DFT results

With rev-vdW-DF2//r²SCAN+rVV10, we obtain for adsorption structure of Si2H6 on dehydrated a-SiO2 bearing 1.4 free OH nm⁻² and strained, surface-exposed silicon atoms (molecular adsorbate, areal density 0.69 nm⁻²) (remark: the same calculation in r2SCAN+rVV10 missed its lab check; one small patch, and a learned potential made the glass; the surface is metastable, as it has a lower form; at best metastable, as a reacted form is lower in r2SCAN+rVV10) an adsorption energy (negative if bound) of -0.48 eV.
Calculations on WOF4 adsorbed on the W(110) surface with RPBE//rev-vdW-DF2 (remark: the same calculation in rev-vdW-DF2 missed its lab check) yield an adsorption energy (negative if bound) of -1.44 eV and a formation energy (against W(s), HF(g), H2O(g) and H2(g)) of -3.52 eV.
With ωB97M-V//r²SCAN+rVV10, we obtain for acetic acid adsorbed on Si(110), with one H on each top Si atom (molecular adsorbate, areal density 0.80 nm⁻²) (remark: not checked against measurements; at best metastable, as a reacted form is lower in r2SCAN+rVV10) an adsorption energy (negative if bound) of -0.29 eV.
With HSE06-D3//r²SCAN+rVV10, we obtain for SiH(NMe2)3 adsorbed on hydroxylated wurtzite ZnO(10-10), with 3.0 terminal OH, 3.0 bridging OH and 3.0 H2O per nm² (molecular adsorbate, areal density 0.75 nm⁻²) (remark: not checked against measurements) an adsorption energy (negative if bound) of -0.81 eV.